Formula & Space group & System & Theory & Remark & Result \\
\hline
gas-phase reaction MoOF4 + Si(OH)2(OSiH3)2 → Mo(OSi(OH)(OSiH3)2)(OH)F4 & - & second reactant: a molecular model of a geminal silanol; surface modeled: silica & transition-state theory with Eckart tunneling on ωB97M-V//ωB97X-D3(BJ) & not checked against measurements & log10 of the rate constant in cm³ molecule⁻¹ s⁻¹ (100 °C, high-pressure limit) -28.1; log10 of the rate constant in cm³ molecule⁻¹ s⁻¹ (200 °C, high-pressure limit) -25.7; log10 of the rate constant in cm³ molecule⁻¹ s⁻¹ (300 °C, high-pressure limit) -24.1; log10 of the rate constant in cm³ molecule⁻¹ s⁻¹ (400 °C, high-pressure limit) -22.9 \\
Au & Fm3̄m & coherent twin boundary on (111) & PBEsol on r2SCAN geometries & not checked against measurements & fault energy 15.4 mJ/m² \\
the transition state of the gas-phase ligand exchange NbF5 + SiH2I2 → NbF4I + SiH2FI & - & singlet path & ωB97X-D3(BJ) & - & Nb-F distance (breaking bond) 2.13 Å; Nb-F Mayer bond order (breaking bond) 0.33; Si-I distance (breaking bond) 2.75 Å; Si-I Mayer bond order (breaking bond) 0.59; Nb-I distance (forming bond) 2.80 Å; Nb-I Mayer bond order (forming bond) 0.76 \\
amorphous In-Ga-Zn oxide (In:Ga:Zn = 5:1:6) & - & Zn atom (bonded to 4 O; 3.55 Å from the defect) at an O vacancy (charge 0; the missing O was bonded to 2 In and 2 Zn; nearest metals In at 1.4 Å, Zn at 2.2 Å, Zn at 2.6 Å, Zn at 2.6 Å and In at 2.7 Å) & LAK on r2SCAN geometries & such values missed their lab check; a learned potential made the glass & quadrupole coupling C_Q of ⁶⁷Zn 11.5 MHz \\
α-cristobalite SiO2(101) with 4.9 Si-CH3 per nm² & - & O atom (in O2; bonded to O, and to Si of the surface) of reacted O2 (turned into CH3O2 (with CH3 from the slab, on Si)), coverage 0.61 per nm² & HSE06 ΔSCF on r2SCAN+rVV10 geometries & not checked against measurements; other products may be lower & core-level O 1s binding-energy shift (relative to O bonded to 2 H in gaseous H2O) -1.89 eV \\
oxygen vacancy in amorphous In–Ga–Zn–O (In:Ga:Zn = 4:2:3) & - & mean over samples & DD-PBE0 + transition-state theory with r2SCAN prefactors & a learned potential made the glass; not checked against measurements & log10 of the defect's diffusivity in cm²/s (charge +2, at 100 °C) -20.2; log10 of the defect's diffusivity in cm²/s (charge +2, at 200 °C) -16.1; log10 of the defect's diffusivity in cm²/s (charge +2, at 300 °C) -13.5; log10 of the defect's diffusivity in cm²/s (charge +2, at 400 °C) -11.6 \\
a-HfO₂ surface, F surface density 6.7 nm⁻² & - & reaction Hf(acac)* + 3 F* → Hf vacancy + HfF3(acac)(g) at a top Hf atom (originally bonded to 5 F and 1 O), cell area 1.19 nm² & HSE06-D3(BJ)//r2SCAN+rVV10 & not checked against measurements; a state may be metastable; one patch of a glass that a learned potential made; the surface is metastable, as it has a lower form & desorption energy of the etch product 4.17 eV \\
a-Si₃N₄ with 4.3 NH₂/nm² and 4.3 NH/nm² & - & reaction BuNH2 → C4H10N* + H* (by N-H scission, opening one of the surface's Si-N bonds; BuNH2 = butylamine), supercell area of 1.16 nm² & r2SCAN+rVV10 & this method missed its lab check on barriers; its edge-sharing tetrahedra may be unusually reactive; one patch of a glass that a learned potential made; the slab has a lower form & activation barrier (from the adsorbed state) 1.60 eV; transition-state energy (relative to the separated reactants) 0.69 eV \\
clean TiN(100) & - & reaction Ru(EtCp)(dmpd) → Ru(EtCp)* + dmpd* (Ru(EtCp)(dmpd) = (2,4-dimethylpentadienyl)(ethylcyclopentadienyl)ruthenium) at a full inhibitor layer of butanethiol (bound by BuSH → C4H9S* + ½ H2; 5.6 per nm²), at a gas pressure of 10 Pa, in a 1.78 nm² simulation cell & transition-state theory on rev-vdW-DF2//r2SCAN+rVV10 & not checked against measurements; a surface atom is drawn up, over an unknown barrier; from a constrained structure, not a true saddle; its electronic state is in doubt; the final products' energy is unknown; the inhibitors move aside, over an unknown barrier; the reference layer relaxed to a lower form; the top may be a constrained point on the way into the layer; with estimated vibrations & log10 of the net rate per site in s⁻¹, ignoring competing reactions (150 °C) -98.0; log10 of the net rate per site in s⁻¹, ignoring competing reactions (250 °C) -79.5; log10 of the net rate per site in s⁻¹, ignoring competing reactions (350 °C) -66.9 \\
gas-phase SnH₂(NH₂)₂ fragmenting into SnH(NH₂)₂ and atomic hydrogen & - & - & r2SCAN-D4//ωB97X-D3(BJ) & not checked against measurements & bond dissociation energy at 0 K 2.84 eV \\
B₁₃C₂ & R3̄m & - & rev-vdW-DF2 & - & shortest B-B distance 1.757 Å; shortest B-C distance 1.442 Å; shortest C-C distance 2.885 Å \\
hydroxylated (1̄11) surface of monoclinic ZrO₂, with 4.5 bridging OH groups per nm² & - & reaction BuSH → SBu* + H* (by S-H scission; BuSH = butanethiol), supercell area of 1.33 nm² & HSE06-D3(BJ)//r2SCAN+rVV10 & r2SCAN+rVV10 missed its lab check on barriers & transition-state energy (relative to the separated reactants) -1.17 eV \\
gas-phase reaction AlCl2(NiPr2) → AlCl2 + NiPr2 & - & - & PBE0-D3(BJ) & not checked against measurements & bond dissociation enthalpy at 298 K 361.9 kJ/mol; reaction entropy at 298 K and 1 bar 199 J/(mol K) \\
Mo-substitutional Au in freestanding ML 2H-MoSe₂ & - & - & HSE & the spin is unsure; such sites, shapes and spins missed their lab check & net spin moment (charge 0) 3 μB \\
polar orthorhombic Hf₀.₅Zr₀.₅O₂ (space group 29) with cation-site Y at 6.25% and compensating O vacancies on 1.56% of the O sublattice & - & (111) epitaxial film, biaxial strain of -2%, alloy modelled by one Hf₁₅Zr₁₅Y₂O₆₃ SQS, spatially uniform switching where the spacer layers turn polar and the polar layers turn into spacers & r²SCAN & not checked against measurements & switching barrier 43.4 meV per formula unit; energy of the reversed state relative to the start, with the dopants left in place 19.6 meV per formula unit; spontaneous polarization (half the charge switched along c) 50.7 μC/cm² \\
aqueous cleavage of the Si-Si bond of Si(SiH3)(PH2)(OH)-SiH3 (a cluster model of silicon with phosphorus) by HF2⁻ & - & 3 extra explicit H2O, [etchant] = 1 M, associative pathway & ωB97M-V/C-PCM//B3LYP-D4 & this method missed its lab check; the change with temperature is unreliable & log10 of the Eyring rate per bond in s⁻¹ (80 °C, 1 mol/L of etchant) 0.5 \\
O vacancy near the amorphous SiO₂/amorphous InGaZnO₄ interface & - & with the Fermi level at the a-InGaZnO₄ VBM and O₂ molecules as reference state, 5.6 Å into a-SiO₂ from interface 2, 2 silicon neighbors & HISS & one site in one model; not converged with the cell's size; not checked against measurements & formation energy (charge +2) -0.78 eV \\
clean Ru(0001) & - & B atom (in B2H5; bonded to 3 H and B, and to 3 Ru of the surface) of reacted B2H6 (split into B2H5 (on Ru) and H (on Ru)), θ = 0.99 nm⁻² & r2SCAN+rVV10 & other products may be lower & shortest bond length B-H 1.27 Å; longest bond length B-H 1.36 Å; bond length B-B 1.86 Å; shortest bond length B-Ru (to the surface) 2.18 Å; longest bond length B-Ru (to the surface) 2.43 Å; height above the adsorbate-free surface's top heavy atom 1.7 Å \\
Nb & Im3̄m & free-standing 0.94 nm thick (110) film, conduction along [11̄1̄] at 300 K, 4 atomic planes thick & PBEsol on rescaled r2SCAN geometries & not checked against measurements & ballistic conductance per width (Fermi level shifted by -0.2 eV) 19.0 G₀/nm; ballistic conductance per width (Fermi level shifted by -0.1 eV) 17.9 G₀/nm; ballistic conductance per width (Fermi level shifted by +0.1 eV) 15.4 G₀/nm; ballistic conductance per width (Fermi level shifted by +0.2 eV) 15.3 G₀/nm \\
melt-quenched amorphous InGaZnO₄ (quench rate 270 K/ps) & - & Ga atom (bonded to 5 O; 3.74 Å from the defect) at an O vacancy holding one H (charge -1; as H on metal; the missing O was bonded to 2 In and 2 Zn; nearest metals Zn at 1.9 Å, In at 2.0 Å, In at 2.5 Å, Zn at 2.8 Å and In at 3.5 Å) & LAK on r2SCAN geometries & such values missed their lab check; a learned potential made the glass; metals trap two of the electrons, and in HSE06 such forms are almost never as stable as charge +1; includes a lasting rearrangement of the glass & quadrupole coupling C_Q of ⁷¹Ga -24.1 MHz \\
inward transport of nitrogen atoms at the (111)-oriented rhodium surface & - & weakest-bound of 6 N adatoms per supercell (10.6 atoms/nm²), from its preferred subsurface site in the top 2.15 Å to its preferred site 2.15 to 4.3 Å below the surface, others still adsorbed & RPBE on rescaled rev-vdW-DF2 geometries & not checked against measurements & overall barrier (without zero-point energy) 1.29 eV \\
conversion of CH₃C(O)OOH and SiHF(GeH₃)₂ to CH₃COOH and SiF(OH)(GeH₃)₂ in an aqueous medium & - & 1 mol dm⁻³ in pure water, undissociated forms, no explicit solvent & ωB97M-V/C-PCM//B3LYP-D4 & checked against only a few measurements & Gibbs energy of reaction at 25 °C -433.8 kJ/mol \\
Al₃Sc & Pm3̄m & migration of the H interstitial, at the highest-energy saddle point for 3D diffusion, H coordinated by 2 Al and 1 Sc & r²SCAN & - & shortest H-Al distance 1.73 Å; shortest H-Sc distance 1.94 Å; distance of H from the nearest ideal Al site 1.53 Å; length of H's hop 1.37 Å \\
polar orthorhombic HfO₂ (space group 29) with cation-site Ni at 6.25% and compensating O vacancies on 3.12% of the O sublattice & - & unstressed, one Hf₃₀Ni₂O₆₂ SQS, uniform polarization inversion, polar → tetragonal → reversed polar & HSE06 on r2SCAN+rVV10 geometries & the tetragonal structure is distorted & calculated band gap (at the transition state) 4.40 eV \\